DFT results

Formula, Symmetry, System, Method, Remark, Heat of formation [eV/atom]
BiSbSe4, Cmmm, -, revPBE, doubtful: it includes the strain energy of another functional's geometry, 0.1
monoclinic BeHgTe₃Zn, Cm, -, DFT (PBEsol), -, -0.3
monoclinic ordered InP₀.₂₅As₀.₇₅, Pc, -, MACE-MPA-0 (machine-learned potential), -, -0.2
hexagonal ReSe₄W, P6̄m2, -, r2SCAN meta-GGA, doubtful: it includes the strain energy of another functional's geometry, -0.3
rhombohedral ordered Zr₀.₅Ti₀.₅S₂, R3̄m, -, DFT (PBE), doubtful: it includes the strain energy of another functional's geometry, -1.2
AlCuGaS₄, -, 2D sheet, DFT (PBE), -, -0.6
orthorhombic La₄Mn₃NiSi₄, Pmm2, -, MACE-MPA-0 (machine-learned potential), -, -0.6
orthorhombic CaGeO₂Pb₅Sn, Amm2, -, r2SCAN meta-GGA, -, -0.6